Computed values

HSE run on half-Heusler MnPtSn (space group F-43m) finished: bulk modulus K = 107 GPa
HSE run on CaGa₂As₂ (space group P6₃/mmc), In incorporated on the Ga sublattice (InGa), 1 in 28 finished: calculated largest eigenvalue gap in the neighborhood of the Fermi level = 0.468 eV, calculated HOMO-LUMO energy gap ΔEHL = 0.468 eV
r²SCAN run on Al₂BP₂As (space group I-4m2), (100) surface plane, 7.3 Å film finished: electron affinity (EA) = 4.7 eV
r²SCAN run on Al3In2P3Sb2 (space group Imm2) finished: enthalpy of formation = -0.4 eV/atom
HSE run on In5GaP6 (space group C2), (100) surface, 12.3 Å film finished: calculated band-gap energy = 1.9 eV
r²SCAN run on Au₈Zn₂Sn (space group C2/m), (100) surface plane, 14.1 Å film finished: near-Fermi-level density of states (DOS, window half-width ≈ 0.2 eV) = 0.278 states/eV per atom
GGA-PBEsol run on LaY₅PSb₅ (space group Cm) finished: near-Fermi-level density of states (DOS, window half-width ≈ 0.4 eV) = 0.193 states/eV per atom, mixing enthalpy with respect to C2/m La₆PSb₅ and C2/m Y₆PSb₅ = 4.465 meV atom⁻¹
r²SCAN run on TaFe₄Zn (space group F-43m), neutral vacancy on the Zn sublattice (VZn), 24-atom cell finished: near-Fermi-level density of states (DOS, window half-width ≈ 0.4 eV) = 0.735 states/eV per atom, degree of spin polarisation around EF = -20.21 %, total magnetization of the cell = 27.69 μB, maximum atom-resolved spin moment = 2.219 μB
HSE12 run on Co3TlInO8 (space group Cm) (remark: doubtful) finished: calculated band-gap energy = 1.6 eV
HSE run on Sr₂RuCoSi₂ (space group P-4m2), neutral vacancy on the Sr sublattice (VSr), 24-atom cell finished: near-Fermi-level density of states (DOS, window half-width ≈ 0.4 eV) = 0.375 states/eV per atom
GGA-PBEsol run on A15 niobium-germanium, Mg incorporated on the Nb sublattice (MgNb), 4.17% Mg finished: near-Fermi-level density of states (DOS, window half-width ≈ 0.4 eV) = 0.921 states/eV per atom
HSE run on La2Ru2Al (space group C2/c) finished: calculated band-gap energy = 0.0 eV